{"formula": "amorphous InGaZnO4 of low density (5.24 g/cm³)", "case": "Ga atom (bonded to 4 O; 2.99 Å from the defect) at interstitial H (charge -1; as H on metal; nearest metals Ga at 1.6 Å, Zn at 1.8 Å, Ga at 3.0 Å, Zn at 3.2 Å and Ga at 3.3 Å)", "xc": "DFT-r2SCAN", "remark": "not checked against measurements; a learned potential made the glass; usually not the lowest form at this charge; without the cell's charged background, about 0.2 eV higher per unit of positive charge; with the core hole its sign may differ", "Ga 1s BE shift (initial state only) vs. mean Ga BE of the defect-free film [eV]": 0.30, "initial-state Ga 1s core-level binding energy shift relative to the same atom in the defect-free structure [eV]": 0.24}